Computed values

Task: estimate the r2SCAN meta-GGA result for the N-terminated rock-salt TaN(111) / hcp Ru(0001) junction (stacking from bottom to top, 3:4 coincidence cell, strain ≤ 0.2%, close-packed rows rotated by 30° from one crystal to the next) (remark: an idealized interface).
Answer: net Bader charge per area of the lower TaN -2.7 e/nm² and net Bader charge per area of the upper Ru 2.7 e/nm²